Computed values

Crystal; Space group; Method; Result
Ga-Rh compound GaRh3; I4/mmm, No. 139; r²SCAN; average volume per atom 13.7 Å³/atom
Mg7In; Fm-3m; SOGGA; lowest zone-center optical phonon frequency (negative if imaginary) 90.27 cm⁻¹
V-Cu-Zn compound VCuZn6; P4/mmm, No. 123; r²SCAN; "ρ_calc 7.849 g/cc; mean distance to the closest neighbouring atom 2.605 Å; length of lattice vector a 3.949 Å; c 6.873 Å; average distance from the V site to its 12 nearest neighbors 2.693 Å"
YSeCl; F-43m, No. 216; PBEsol; computed lowest direct bandgap 2.299 eV